Computed values

G0W0 with spin-orbit coupling run on tetragonal MgIn2SnP4 (I-42m) finished: theoretical E_gap = 1.88 eV
DFT-r2SCAN run on orthorhombic BaCa2Au4 (Immm) finished: total magnetic moment per atom = 0.00 Bohr magnetons per atom